Computed values

With B2GP-PLYP-D3(BJ)//ωB97X-D3(BJ), we obtain for gaseous NiH(iPr-amd) (name: (N,N'-diisopropylacetamidinato)hydridonickel) (remark: not checked against measurements) a vertical ionization energy of 7.61 eV, a vertical electron affinity of 1.33 eV, an adiabatic electron affinity of 1.59 eV and an anion vertical detachment energy of 1.73 eV. Calculations on B on Mg's site next to Na on Mg's site in MgO [Fm-3m] (charge -1, spin 1/2, about Cs symmetry, nucleus: O with 1 B at 1.52 Å, 4 Mg at 2.08 to 2.44 Å and 1 Na at 2.19 Å, 1.52 Å from the atom with the most spin, mean of 2 alike) with r2SCAN on HSE06 geometries (remark: in a test radical the isotropic part was over 25% off the all-electron value) yield an isotropic ¹⁷O hyperfine coupling a of -67.6 MHz and an axial ¹⁷O hyperfine coupling b (A∥ = a + 2b) of -5.85 MHz. With PBEsol on r2SCAN+rVV10 geometries, we obtain for a free-standing (110) film of 6 cation layers cut from rutile (P42/mnm) TiO2 (2×1 cell, bare, doped with 2 Gd for Ti and 1 O vacancy per 38 Å² cell, dopants in the outermost cation layer) (remark: not checked against measurements; includes a lasting rearrangement of the host) a solution energy (taking up bixbyite Gd2O3 and giving off rutile TiO2) of 0.293 eV per Gd and a change on doping in the vacuum-level step (face near the dopants minus far face) of -0.47 eV. Calculations on carbon at the aluminum position paired with carbon at the oxygen position in corundum (Al2O3) (charge 0, spin 1/2, about C1 symmetry, nucleus: O with 4 Al at 1.83 to 2.00 Å, 2.6 Å from the atom with the most spin) with PBEsol on HSE06 geometries yield an isotropic ¹⁷O hyperfine coupling a of -25.7 MHz, an axial ¹⁷O hyperfine coupling b (A∥ = a + 2b) of -9.77 MHz, a quadrupole coupling eQVzz/h of ¹⁷O of 2.22 MHz and a net spin on the atom (in its Voronoi cell) of 0.062 electrons.